First-principles data

DFT (r2SCAN) gives Al4InP4N [Imm2] (remark: doubtful) a hole mass (harmonic mean over directions) of 0.424 m_e.

DFT (PBEsol) predicts that Hg3Cd5S7Te [Cm] (remark: doubtful: the gap is so narrow that the bands may be inverted) has a hole mass (harmonic mean over directions) of 0.114 m_e.

DFT (PBEsol) gives Al6BAs7 [R3m] (+2.25% biaxial strain in (0001), no Poisson relaxation) (remark: doubtful: the gap is so narrow that the bands may be inverted) a hole mass (harmonic mean over directions) of 0.132 m_e.

GLLB-SC gives ScGa2AlN4 [Pm] (+6.75% shear strain between [100] and [010]) (remark: doubtful) a hole mass (harmonic mean over directions) of 0.812 m_e.

AM05 gives Al4Ga2P3Sb3 [P-4m2] (P-4m2-type order, 22% pairs of dissimilar atoms) a hole mass (harmonic mean over directions) of 0.186 m_e.

DFT (r2SCAN) predicts that Mg3Hg2S4Te [Imm2] has a hole mass (harmonic mean over directions) of 0.516 m_e.

DFT (r2SCAN) predicts that Mn2Mg2S3Se [Cm] (remark: doubtful) has a hole mass (harmonic mean over directions) of 0.976 m_e.

DFT (r2SCAN) gives the strontium magnesium oxide SrMg4O5 [C2/m] ((001) biaxial strain, ε = +3%) a hole mass (harmonic mean over directions) of 0.942 m_e, an energy relative to the unstrained cell of 12.95 meV/atom and a mean in-plane stress, positive in tension of 5.878 GPa.

SCAN gives the potassium tin arsenide KSnAs [P63mc] ((10-10) biaxial strain, ε = +2%) a hole mass (harmonic mean over directions) of 0.358 m_e, an energy relative to the unstrained cell of 4.411 meV/atom and a mean in-plane stress, positive in tension of 1.097 GPa.

LAK gives the strontium lanthanum hafnium oxide SrLa2HfO6 [R-3] a hole mass (harmonic mean over directions) of 1.776 m_e.

rSCAN predicts that the bismuth scandium oxide BiSc3O6 [R-3] has a hole mass (harmonic mean over directions) of 2.275 m_e.

DFT (PBEsol) predicts that LiTiPtGa intermetallic [F-43m] (lattice fixed to that of LiZrPtGa) has a hole mass (harmonic mean over directions) of 1.084 m_e and a median energy of the optical transitions of 2.156 eV.

rev-vdW-DF2 gives Hg3Bi2S2Cl8 [C2/m] (+1.6% biaxial strain in the (100) plane, other dimensions held) (remark: doubtful) a hole mass (harmonic mean over directions) of 3.133 m_e.

DFT (r2SCAN) gives the lithium tin telluride Li2SnTe3 [Cm] (Cm atomic arrangement) a hole mass (harmonic mean over directions) of 0.522 m_e and an energy relative to the Imm2 order of 80.00 meV/atom.

DFT (LDA) predicts that C12H16Cl4N2O6Pt [P-1] (at 2 GPa) (remark: doubtful) has a hole mass (harmonic mean over directions) of 2.077 m_e.

LDA+U gives Li3SO4F [P-43m] (remark: doubtful) a hole mass (harmonic mean over directions) of 4.842 m_e.

PBEsol+D3(BJ) gives BiBaSbO6 [P312] (lattice fixed to that of BaBiAsO6) a hole mass (harmonic mean over directions) of 2.565 m_e.

TASK predicts that RbTiPO5 [Pna21] (remark: doubtful) has a hole mass (harmonic mean over directions) of 2.078 m_e.

PBEsol+SOC predicts that ScGaBr6 [Fm-3m] has a hole mass (harmonic mean over directions) of 1.021 m_e.

r2SCAN+D3(BJ) gives germanium disulfide [P42/nmc] (under 4 GPa pressure) a hole mass (harmonic mean over directions) of 1.164 m_e.

hybrid DFT (HSE06) gives R-Nb2O5 [C2/m] (+2.4% uniaxial strain along [001]) (remark: doubtful) a hole mass (harmonic mean over directions) of 1.913 m_e.

DFT (LDA) predicts that the lithium magnesium chloride Li2MgCl4 [Cmmm] (lattice fixed to that of Li2MgBr4) (remark: doubtful) has a hole mass (harmonic mean over directions) of 1.931 m_e.

DFT (r2SCAN) predicts that ZrLuSbO6 [P312] (remark: doubtful) has a hole mass (harmonic mean over directions) of 2.251 m_e.

DFT (PBEsol) gives melilite-type CuBa2Ge2O7 (remark: doubtful: the gap is so narrow that the bands may be inverted) a hole mass (harmonic mean over directions) of 1.448 m_e.